isolated slab with 4 metal-atom layers built from bulk ferroelectric Pca21 ZrO2 in the (101) orientation, polar axis along c, 1×2 supercell, 1 O²⁻ transferred from the negative to the positive surface per 74 Å²
functional: PBEsol on r2SCAN+rVV10 geometries
remark: not checked against measurements
bulk energy difference ΔE, parent phase minus monoclinic (P21/c) phase: 52.3 meV per cation

isolated slab with 8 metal-atom layers built from bulk ferroelectric Pca21 HfO2 in the (011) orientation, polar axis [001], HF-covered surfaces (3 HF/37 Å² each)
functional: r2SCAN on r2SCAN+rVV10 geometries
remark: not checked against measurements
bulk energy difference ΔE, parent phase minus monoclinic (P21/c) phase: 61.7 meV per cation

a free-standing (001) film of 4 cation layers cut from tetragonal (P42/nmc) Hf0.5Zr0.5O2, indexed on a 3.6 × 3.6 × 5.2 Å cell, Hf and Zr in alternate planes, with 2 × (O replaced by 2 F) on each face per 26 Å² cell
functional: PBEsol on r2SCAN+rVV10 geometries
remark: not checked against measurements
bulk energy difference ΔE, parent phase minus monoclinic (P21/c) phase: 106.7 meV per cation